DFT results

Pd9NiSn2 in P4/mmm, Cd substituting for Pd (site 2 of 4), 5.56% Cd
functional: DFT (PBEsol)
remark: doubtful
per-atom volume change ΔV/V_0: 1.620 %

B2 CoGa, Zr_Ga defect, 1 in 16
functional: r2SCAN meta-GGA
remark: doubtful: the cells may be in different spin or electronic states, so their differences needn't come from the stated change
per-atom volume change ΔV/V_0: 3.383 %

ScAg2CoF7 in Imma, Ca_Sc defect, 1 in 4
functional: r2SCAN meta-GGA
remark: not the ground state; doubtful: the cells may be in different spin or electronic states, so their differences needn't come from the stated change
per-atom volume change ΔV/V_0: 0.829 %